{"formula": "1T-VSe2", "sg": "P-3m1", "case": "+1.6% (0001) biaxial strain", "xc": "r²SCAN+D3(BJ)", "cell length a [Å]": 3.456, "lattice parameter c [Å]": 5.958, "ρ_calc [g/cc]": 5.629, "avg. NN distance rNN [Å]": 2.500, "d_min(Se–first shell) [Å]": 2.500, "longest Se–neighbour distance in the first coordination sphere [Å]": 2.500, "observed": "unstrained VSe2 (1T, P-3m1): a = 3.35, c = 6.12 Å"}